First-principles data

With PBEsol, we obtain for a (107)-oriented surface of CoTaTi in I4mm a specific surface energy of 2.67 J/m^2.
Calculations on the (101) surface of Ca3Lu2Ge5 in Pnma with r2SCAN yield a specific surface energy of 0.97 J/m^2.
With r2SCAN, we obtain for the (10-17) surface of LuCuZn2O4 in R-3m a specific surface energy of 1.14 J/m^2.
Calculations on a (10-11)-oriented surface of Ni7Sc3B2 in P63/mmc (non-spin-polarized) with r2SCAN yield a specific surface energy of 2.30 J/m^2.
Calculations on a (11-20)-oriented surface of MgTlLiNaSbSe4 in R3m with r2SCAN yield a specific surface energy of 0.40 J/m^2.
With r2SCAN, we obtain for the (11-21) surface of Ti6O in P-31c a specific surface energy of 2.26 J/m^2.
With r2SCAN, we obtain for a (11-20)-oriented surface of InScO3 in R3c a specific surface energy of 1.56 J/m^2.
Calculations on a (10-1)-oriented surface of Mg3AgTlTe5 in P1 with r²SCAN+rVV10 yield a specific surface energy of 0.47 J/m^2.
Calculations on a (001)-oriented surface of Zr4GaP2Se4 in P2/m with r2SCAN yield a specific surface energy of 0.10 J/m^2.
With r²SCAN+rVV10, we obtain for a (110)-oriented surface of chalcopyrite zinc silicon nitride a specific surface energy of 2.57 J/m^2.
Calculations on a (001)-oriented surface of SrBa3Ge2 in P21/m with PBEsol yield a specific surface energy of 0.50 J/m^2.
Calculations on a (211)-oriented surface of Ta3Ga3Pb2Ba4O18 in Imm2 with r2SCAN yield a specific surface energy of 1.10 J/m^2.
Calculations on a (121)-oriented surface of InBiK2S4 in P2/c with r²SCAN+rVV10 yield a specific surface energy of 0.35 J/m^2.
With r2SCAN, we obtain for a (31-2)-oriented surface of Zr2GeO6 in C2/c a specific surface energy of 1.24 J/m^2.
Calculations on a (210)-oriented surface of Cd6Cs2S7 in P-421m with r²SCAN+rVV10 yield a specific surface energy of 0.52 J/m^2.
Calculations on a (10-10)-oriented surface of AlV2Ti2C3 in P63/mmc with r2SCAN yield a specific surface energy of 2.21 J/m^2.
Calculations on a (010)-oriented surface of Cu3YS3 in Pnma with r2SCAN yield a specific surface energy of 0.55 J/m^2.
Calculations on a (110)-oriented surface of Fe16ZrHf3Sc4 in Cmm2 with r2SCAN yield a specific surface energy of 2.43 J/m^2.
Calculations on the (01-1) surface of SrGd11Cu3ThO24 in P1 with r2SCAN yield a specific surface energy of 0.90 J/m^2.
With r2SCAN, we obtain for a (103)-oriented surface of HfPb2O6 in P42/mnm a specific surface energy of 1.27 J/m^2.
With r²SCAN+rVV10, we obtain for a (110)-oriented surface of SnHgAg2TeS3 in Cm a specific surface energy of 0.41 J/m^2.
With r2SCAN, we obtain for a (100)-oriented surface of PtCoP in P4/nmm (non-spin-polarized) (remark: perhaps lowered by a distortion) a specific surface energy of 1.49 J/m^2.
With r²SCAN+rVV10, we obtain for a (11-22)-oriented surface of AlGa5O9 in P-3 a specific surface energy of 1.86 J/m^2.
With r2SCAN, we obtain for a (100)-oriented surface of Pd12Ta in Im-3 a specific surface energy of 1.72 J/m^2.
With r2SCAN, we obtain for the (101) surface of Ca4SiTe2 in I-42d a specific surface energy of 0.63 J/m^2.
With r2SCAN, we obtain for the (100) surface of WGe in P213 a specific surface energy of 1.80 J/m^2.
With r2SCAN, we obtain for the (121) surface of Cu2AuZn3 in Immm a specific surface energy of 1.21 J/m^2.
Calculations on the (0001) surface of Zr6Ta5C10O2 in P-3m1 with r2SCAN yield a specific surface energy of 0.11 J/m^2.
Calculations on a (210)-oriented surface of PbBaTe2 in Fd-3m with r2SCAN yield a specific surface energy of 0.33 J/m^2.
With r2SCAN, we obtain for a (011)-oriented surface of TaTi2O2N in Amm2 a specific surface energy of 2.41 J/m^2.
With r2SCAN, we obtain for a (201)-oriented surface of Al6PdCa in P4/mmm a specific surface energy of 1.19 J/m^2.
With r2SCAN, we obtain for a (10-12)-oriented surface of C14 Laves phase Au2K a specific surface energy of 0.40 J/m^2.